| compound | system | theory | remark | H-N distance of the bond formed in the reaction, in the product geometry [Å] | Ru-H distance of the bond formed in the reaction, in the product geometry [Å] |
|---|---|---|---|---|---|
| amorphous Si3N4 with 4.3 NH2 and 4.3 NH per nm², carrying the product of N-H* + Ru(C6H6)(chd) → N-Ru(C6H6)(chd·H)* | reaction Ru(C6H6)(chd·H)* + H2 → RuH(C6H6)(chd·H)* + H* (with that H on an atom that held the fragment), 1.16 nm² cell | r2SCAN+rVV10 | its edge-sharing tetrahedra may be unusually reactive; one patch of a glass that a learned potential made; the precursor's own reaction is doubtful; the slab has a lower form | 1.02 | 1.59 |